Calculated properties

Within binary-encounter-Bethe (BEB) theory on Hartree-Fock orbitals with an ωB97M-V threshold, gaseous AlH2(NMe3) (name: dihydrido(trimethylamine)aluminium) (remark: not checked against measurements) is found to have a total electron-impact ionization cross section at 8 eV of 0.875 Å², a total electron-impact ionization cross section at 10 eV of 1.57 Å², a total electron-impact ionization cross section at 12 eV of 2.39 Å², a total electron-impact ionization cross section at 15 eV of 3.78 Å², a total electron-impact ionization cross section at 20 eV of 6.75 Å² and a total electron-impact ionization cross section at 30 eV of 11.0 Å².

gaseous Ge(NH2)3 (name: triamidogermanium) was studied in binary-encounter-Bethe (BEB) theory on Hartree-Fock orbitals with an ωB97M-V threshold (remark: not checked against measurements), where its total electron-impact ionization cross section at 8 eV equals 0.0987 Å², its total electron-impact ionization cross section at 10 eV equals 0.393 Å², its total electron-impact ionization cross section at 12 eV equals 0.873 Å², its total electron-impact ionization cross section at 15 eV equals 2.04 Å², its total electron-impact ionization cross section at 20 eV equals 4.26 Å² and its total electron-impact ionization cross section at 30 eV equals 7.60 Å².

gaseous IrH(chd) (name: (1,3-cyclohexadiene)hydridoiridium) was studied in binary-encounter-Bethe (BEB) theory on Hartree-Fock orbitals with an ωB97M-V threshold (remark: not checked against measurements; Hartree-Fock's electronic state may differ from DFT's), where its total electron-impact ionization cross section at 8 eV equals 0.0929 Å², its total electron-impact ionization cross section at 10 eV equals 0.673 Å², its total electron-impact ionization cross section at 12 eV equals 1.87 Å², its total electron-impact ionization cross section at 15 eV equals 4.24 Å², its total electron-impact ionization cross section at 20 eV equals 8.62 Å² and its total electron-impact ionization cross section at 30 eV equals 14.9 Å².

gaseous ZrClI (name: chloroiodozirconium) was studied in binary-encounter-Bethe (BEB) theory on Hartree-Fock orbitals with an ωB97M-V threshold (remark: not checked against measurements; its ionization threshold is unsure; Hartree-Fock's electronic state may differ from DFT's), where its total electron-impact ionization cross section at 8 eV equals 0.115 Å², its total electron-impact ionization cross section at 10 eV equals 0.495 Å², its total electron-impact ionization cross section at 12 eV equals 1.61 Å², its total electron-impact ionization cross section at 15 eV equals 4.07 Å², its total electron-impact ionization cross section at 20 eV equals 7.48 Å² and its total electron-impact ionization cross section at 30 eV equals 11.1 Å².

gaseous VS (name: vanadium monosulfide) was studied in binary-encounter-Bethe (BEB) theory on Hartree-Fock orbitals with an ωB97M-V threshold (remark: not checked against measurements; its ionization threshold is unsure; Hartree-Fock's electronic state may differ from DFT's), where its total electron-impact ionization cross section at 8 eV equals 0.0885 Å², its total electron-impact ionization cross section at 10 eV equals 0.900 Å², its total electron-impact ionization cross section at 12 eV equals 2.16 Å², its total electron-impact ionization cross section at 15 eV equals 3.85 Å², its total electron-impact ionization cross section at 20 eV equals 5.85 Å² and its total electron-impact ionization cross section at 30 eV equals 7.89 Å².

Within binary-encounter-Bethe (BEB) theory on Hartree-Fock orbitals with an ωB97M-V threshold, gaseous ReI (name: rhenium monoiodide) (remark: not checked against measurements; Hartree-Fock's electronic state may differ from DFT's; a ground state's spin is unsure) is found to have a total electron-impact ionization cross section at 8 eV of 0.0680 Å², a total electron-impact ionization cross section at 10 eV of 0.577 Å², a total electron-impact ionization cross section at 12 eV of 1.85 Å², a total electron-impact ionization cross section at 15 eV of 3.90 Å², a total electron-impact ionization cross section at 20 eV of 6.64 Å² and a total electron-impact ionization cross section at 30 eV of 9.52 Å².

gaseous Ir(C5Me5)(CO)2 (name: dicarbonyl(pentamethylcyclopentadienyl)iridium) was studied in binary-encounter-Bethe (BEB) theory on Hartree-Fock orbitals with an ωB97M-V threshold (remark: not checked against measurements; Hartree-Fock's electronic state may differ from DFT's), where its total electron-impact ionization cross section at 8 eV equals 0.315 Å², its total electron-impact ionization cross section at 10 eV equals 0.972 Å², its total electron-impact ionization cross section at 12 eV equals 2.17 Å², its total electron-impact ionization cross section at 15 eV equals 4.47 Å², its total electron-impact ionization cross section at 20 eV equals 10.8 Å² and its total electron-impact ionization cross section at 30 eV equals 21.3 Å².

Within binary-encounter-Bethe (BEB) theory on Hartree-Fock orbitals with an ωB97M-V threshold, gaseous Nb(O)Me2 (name: dimethyloxoniobium) (remark: not checked against measurements; Hartree-Fock's electronic state may differ from DFT's) is found to have a total electron-impact ionization cross section at 8 eV of 0.0457 Å², a total electron-impact ionization cross section at 10 eV of 0.293 Å², a total electron-impact ionization cross section at 12 eV of 0.685 Å², a total electron-impact ionization cross section at 15 eV of 1.78 Å², a total electron-impact ionization cross section at 20 eV of 4.60 Å² and a total electron-impact ionization cross section at 30 eV of 8.32 Å².